MoNTa [P4/nmm, No. 129], -2% uniaxial strain along [001] by PET-OMAD-S (machine-learned potential) -> energy relative to the unstrained structure 7.514 meV/atom, uniaxial stress (+ tensile, − compressive) -9.953 GPa
Cr2FeGaN [P4/mmm, No. 123], +2.4% biaxial strain in the (001) plane by MACE-MPA-0 (machine-learned potential) -> energy relative to the unstrained structure 8.478 meV/atom, mean biaxial stress (tension positive) 4.590 GPa
Na2NiO2 [Immm, No. 71], -1.5% biaxial strain in the (100) plane by DFT-PBEsol -> energy relative to the unstrained structure 3.251 meV/atom, mean biaxial stress (tension positive) -2.692 GPa
chalcopyrite Sb2SnZn, +3% uniaxial strain along [100] by vdW-DF-C09 -> energy relative to the unstrained structure 4.105 meV/atom, uniaxial stress (+ tensile, − compressive) 1.220 GPa
PdSc2Zr [P4/mmm, No. 123], +1% biaxial strain in the (001) plane by PET-OMAD-S (machine-learned potential) -> energy relative to the unstrained structure 0.948 meV/atom, mean biaxial stress (tension positive) 0.682 GPa
Mg2SiS4 [P-3m1], +2% uniaxial strain along [11-20], other dimensions held by PET-OMat-S+D3(BJ) (machine-learned potential) -> energy relative to the unstrained structure 1.945 meV/atom, uniaxial stress (+ tensile, − compressive) 1.565 GPa
Ga2MgN4Sn [Pmm2, No. 25], -1.2% uniaxial strain along [010] by SevenNet-l3i5 (machine-learned potential) -> energy relative to the unstrained structure 1.133 meV/atom, uniaxial stress (+ tensile, − compressive) -2.334 GPa
PuIn2 [Cmmm], +2.25% biaxial strain in the (100) plane, other dimensions held by PET-OMat-S (machine-learned potential) (remark: not the ground state) -> energy relative to the unstrained structure 7.669 meV/atom, mean biaxial stress (tension positive) 2.014 GPa
Se2Ti [P63mc, No. 186], +0.8% biaxial strain in the (0001) plane by rev-vdW-DF2 -> energy relative to the unstrained structure 0.770 meV/atom, mean biaxial stress (tension positive) 0.899 GPa
Ag2GeHgSe4 [Pmn21, No. 31], +2% biaxial strain in the (001) plane by N12 -> energy relative to the unstrained structure 4.648 meV/atom, mean biaxial stress (tension positive) 1.482 GPa
Al2LaLi3 [P6/mmm, No. 191], -0.5% uniaxial strain along [11-20] by DFT-r2SCAN -> energy relative to the unstrained structure -1.475 meV/atom, uniaxial stress (+ tensile, − compressive) 3.819 GPa
layered perovskite Ca3O7Ti2, -0.75% biaxial strain in the (001) plane by PET-OMAD-S (machine-learned potential) -> energy relative to the unstrained structure 1.097 meV/atom, mean biaxial stress (tension positive) -2.035 GPa
Ba2O6UZn [Fm-3m, No. 225], +4.5% biaxial strain in the (001) plane, other dimensions held by PBEsol+SOC -> energy relative to the unstrained structure 40.31 meV/atom, mean biaxial stress (tension positive) 8.367 GPa
Co6GeMn5 [Immm, No. 71], +2% uniaxial strain along [001] by PET-OMat-S (machine-learned potential) -> energy relative to the unstrained structure 3.531 meV/atom, uniaxial stress (+ tensile, − compressive) 4.947 GPa
BiNiPd6 [P4/mmm, No. 123], -2% uniaxial strain along [001] by DFT-PBEsol -> energy relative to the unstrained structure 0.728 meV/atom, uniaxial stress (+ tensile, − compressive) -0.898 GPa
ErO8Rb3V2 [P-3m1, No. 164], -1.2% biaxial strain in the (11-20) plane by CHGNet 0.3.0 (machine-learned potential) (remark: not the ground state) -> energy relative to the unstrained structure 1.253 meV/atom, mean biaxial stress (tension positive) -0.924 GPa
Hf2Co6B [Fm-3m], -0.75% biaxial strain in the (001) plane by MACE-MPA-0 (machine-learned potential) -> energy relative to the unstrained structure 1.163 meV/atom, mean biaxial stress (tension positive) -2.090 GPa
CsLaO6Sn2 [P4/mmm, No. 123], -1.5% uniaxial strain along [001], other dimensions held by DFT-PBEsol -> energy relative to the unstrained structure 3.306 meV/atom, uniaxial stress (+ tensile, − compressive) -4.794 GPa
In4N3P [Cm, No. 8], +1.6% biaxial strain in the (001) plane by PET-MAD-S 1.6 (machine-learned potential) -> energy relative to the unstrained structure 5.038 meV/atom, mean biaxial stress (tension positive) 2.799 GPa
AlCu2FeO4 [P-3m1, No. 164], +1% biaxial strain in the (10-10) plane by DFT-PBEsol (remark: doubtful) -> energy relative to the unstrained structure 2.078 meV/atom
AgCu6Ni [Pmm2, No. 25], +1% biaxial strain in the (010) plane by MACE-MPA-0 (machine-learned potential) -> energy relative to the unstrained structure 1.941 meV/atom, mean biaxial stress (tension positive) 2.373 GPa
CdCsLaTe3 [Cmcm, No. 63], +0.75% uniaxial strain along [100] by PET-OMat-S (machine-learned potential) -> energy relative to the unstrained structure 0.258 meV/atom, uniaxial stress (+ tensile, − compressive) 0.262 GPa
Pb2S3Sn [Pmmn, No. 59], +1% biaxial strain in the (001) plane, other dimensions held by PET-OMAD-S (machine-learned potential) -> energy relative to the unstrained structure 2.252 meV/atom, mean biaxial stress (tension positive) 1.399 GPa
Ti3NiS6 [R-3], -0.8% biaxial strain in the (0001) plane by PET-MAD-S 1.6 (machine-learned potential) -> energy relative to the unstrained structure 1.240 meV/atom, mean biaxial stress (tension positive) -1.483 GPa
Ge3Se5Sn3Te [P4mm, No. 99], +0.8% biaxial strain in the (001) plane by PET-OMat-S (machine-learned potential) -> energy relative to the unstrained structure 1.302 meV/atom, mean biaxial stress (tension positive) 0.957 GPa
GeMn [P213, No. 198], -2% biaxial strain in the (111) plane by DFT-r2SCAN (remark: doubtful) -> energy relative to the unstrained structure 7.127 meV/atom, mean biaxial stress (tension positive) -4.228 GPa
GaIn5Sb6 [C222, No. 21], +2% biaxial strain in the (010) plane by DFT-PBEsol -> energy relative to the unstrained structure 4.537 meV/atom, mean biaxial stress (tension positive) 1.111 GPa
Ga2In [I4/mmm, No. 139], +3% uniaxial strain along [100] by DFT-HSE06 (remark: doubtful: differences from other cells or methods may come from unequal k-meshes, smearings or other settings) -> energy relative to the unstrained structure -1.593 meV/atom, uniaxial stress (+ tensile, − compressive) -0.954 GPa
Co2Ni3Pd3 [P2/m, No. 10], -1% uniaxial strain along [010] by SevenNet-l3i5 (machine-learned potential) -> energy relative to the unstrained structure 0.702 meV/atom, uniaxial stress (+ tensile, − compressive) -1.810 GPa
scheelite-type LuO4V [I41/a, No. 88], +2.4% uniaxial strain along [100] by DFT-PBEsol -> energy relative to the unstrained structure 3.081 meV/atom, uniaxial stress (+ tensile, − compressive) 3.880 GPa
Mg2AlBiO6 [R3], +0.8% biaxial strain in the (0001) plane by MACE-MPA-0 (machine-learned potential) -> energy relative to the unstrained structure 1.455 meV/atom, mean biaxial stress (tension positive) 2.607 GPa
HS2V [R3m, No. 160], +3% uniaxial strain along [1-100], other dimensions held by CHGNet 0.3.0+D3(BJ) (machine-learned potential) (remark: doubtful: it relaxed to a cell whose proportions differ from the given one's by over 8%) -> energy relative to the unstrained structure 7.889 meV/atom, uniaxial stress (+ tensile, − compressive) 6.431 GPa